First-principles data

Q: What does r²SCAN give for MgZnO2 (space group P3m1)?
A: The optical permittivity ε_opt is 3.44, the wavenumber of the lowest optical phonon at the Γ point is 135 cm⁻¹, the maximum phonon frequency ω_max at Γ (with NAC) is 666 cm⁻¹ and the mean wavenumber of the polar vibrational modes is 425 cm⁻¹.

Task: estimate the r2SCAN+U result for Ni7O8 (space group #225).
Answer: volume 9.5 Å^3/atom